DFT-r2SCAN predicts that Ba₄InTaO₈ (Cmmm) has an energy above hull of 0.0 meV/atom, a cohesive energy of 5.89 eV/atom, a density of 6.97 g/cm³ and a formation energy with spin-orbit coupling of -2.949 eV/atom.

r2SCAN+rVV10 predicts that 1T-PtSe₂ (P3̄m1) has a formation energy of -0.44 eV/atom.